Simulation summary

1. hydroxylated α-cristobalite SiO$_{2}$(101) (single silanols, 4.9 OH/nm²), band of the Si-O stretch of OH bonded to Hf and Si (one mode per cell) at the reacting site before the step O-HfBr3* + H → O-HfBr2* + HBr (earlier: HfBr4 binds at O-H and loses Br as HBr), cell area 1.6 nm²: GGA-PBEsol (remark: not checked against measurements; less sure, as it couples to atoms that were held; rough, from few k-points) infrared band strength per cell, summed over the two in-plane axes 430 km/mol
2. bare Ru(0001) surface, band of the rock of CH3 bonded to N (mixed with the antisymmetric N-C stretch of CH3 bonded to N; the 3rd highest in wavenumber of 3 such; 6 modes per cell) at the reacting site after the step Ti(NMe2)4 → Ti(NMe2)3* + NMe2*, cell area 1.0 nm²: GGA-PBEsol (remark: not checked against measurements; the product may have lower forms) infrared intensity I$_{⊥}$ (per cell, field perpendicular to the surface plane) 1.1 km/mol
3. β-Si$_{3}$N$_{4}$(0001) with 6.0 NH$_{2}$/nm² and 6.0 NH/nm², band of the bend of NH bonded to two Si (2 modes per cell) at the reacting site before the step Ru(dmbd)(CO)3 → Ru(dmbd)(CO)2* + CO (dmbd = 2,3-dimethylbutadiene), cell area 1.5 nm²: GGA-PBEsol (remark: not checked against measurements; rough, from few k-points) infrared band strength per cell, summed over the two in-plane axes 430 km/mol
4. dimerized Si(100)-(2×1) slab with one Si–NH$_{2}$ and one Si–H bond per dimer (all Si–NH$_{2}$ on the same side of the row), band of the Hf-Cl stretch of Cl bonded to Hf (the lower in wavenumber of 2 such; one mode per cell) at the reacting site after the step N-H* + HfCl4 → N-HfCl3* + HCl, cell area 1.2 nm²: GGA-PBEsol (remark: not checked against measurements; the product may have lower forms; less sure, as it couples to atoms that were held; rough, from few k-points) infrared band strength per cell, summed over the two in-plane axes 25 km/mol
5. hydroxylated monoclinic HfO2(-111), with 2.3 terminal OH and 2.3 bridging OH per nm², band of the rock of CH3 bonded to S (2 modes per cell) at the reacting site after the step OH* + MeSO3H → O3SMe* + H2O, 1.3 nm² cell: rev-vdW-DF2 (remark: not checked against measurements; the product may have lower forms) infrared intensity I$_{⊥}$ (per cell, field perpendicular to the surface plane) 16 km/mol
6. amorphous InGaZnO$_{4}$ with a surface OH density of 6.9 nm⁻², band of the Al-O stretch of OH bonded to Al and In (2 modes per cell) at the reacting site before the step O-H* + O-AlMe2* → (O)2AlMe* + CH4 (earlier: AlMe3 monomer binds at O-H and loses Me as CH4), cell area 1.2 nm²: rev-vdW-DF2 (remark: not checked against measurements; one small patch, and a learned potential made the glass) infrared intensity I$_{⊥}$ (per cell, field perpendicular to the surface plane) 12 km/mol